Calculated properties

1. SnGa₂Au₂ [P6₃/mmc]: DFT-r2SCAN shear modulus 23 GPa, Young's modulus 64 GPa
2. Ru₂Ni₂EuB₄ [P4₂mc]: DFT-PBE shear modulus 70 GPa, Young's modulus 188 GPa
3. V₇O₃ [C2/m]: DFT-r2SCAN shear modulus 120 GPa, Young's modulus 294 GPa
4. CuMgY [P6̄2m]: DFT-r2SCAN shear modulus 22 GPa, Young's modulus 59 GPa
5. CdPt [P4/mmm]: DFT-r2SCAN shear modulus 54 GPa, Young's modulus 145 GPa
6. Sn₂Pd₄HfTm [R3̄m]: DFT-PBE shear modulus 20.6 GPa, Young's modulus 58 GPa
7. Ni₃Co₃ReW [P6̄m2]: DFT-r2SCAN shear modulus 100 GPa, Young's modulus 266 GPa
8. Al₂LiSbO₆ [R3]: DFT-r2SCAN shear modulus 117 GPa, Young's modulus 289 GPa
9. SrAl2H2 [P-3m1]: DFT-r2SCAN shear modulus 39.8 GPa, Young's modulus 92 GPa
10. ScBeGe [P63/mmc]: DFT-r2SCAN shear modulus 86 GPa, Young's modulus 200 GPa
11. CuOsSc₂ [Fm3̄m]: DFT-r2SCAN shear modulus 56 GPa, Young's modulus 147 GPa
12. ZrCoGe [P4/nmm], no spin: DFT-r2SCAN shear modulus 92 GPa, Young's modulus 232 GPa
13. Sn₂AgLu [P4/mmm]: DFT-r2SCAN shear modulus 23 GPa, Young's modulus 62 GPa
14. Zn₂EuP₂ [P3̄m1]: DFT-r2SCAN shear modulus 46.9 GPa, Young's modulus 116 GPa
15. Fe₄HfP₁₂ [Im3̄]: DFT-r2SCAN shear modulus 134 GPa, Young's modulus 319 GPa
16. perovskite NiLiH₃: DFT-PBE shear modulus 58 GPa, Young's modulus 144 GPa
17. C14 Ru₂Gd: DFT-r2SCAN shear modulus 27 GPa, Young's modulus 77 GPa
18. Au₂AgI₃ [Cmc2₁]: r2SCAN+rVV10 shear modulus 5 GPa, Young's modulus 13 GPa
19. PtTiSi [P6̄2m]: DFT-r2SCAN shear modulus 99.9 GPa, Young's modulus 258 GPa
20. Mn₂NiF₆ [P3̄1m]: r2SCAN+U shear modulus 39 GPa, Young's modulus 103 GPa
21. MnMg₃O₄ [Pmmn]: r2SCAN+rVV10 shear modulus 54 GPa, Young's modulus 144 GPa
22. Mo₂NbCsS₆ [Pmm2]: r2SCAN+rVV10 shear modulus 21 GPa, Young's modulus 53 GPa
23. LuCsGeS₄ [R3̄]: r2SCAN+rVV10 shear modulus 9 GPa, Young's modulus 26 GPa
24. BaSF [Cmce]: DFT-r2SCAN shear modulus 20 GPa, Young's modulus 53 GPa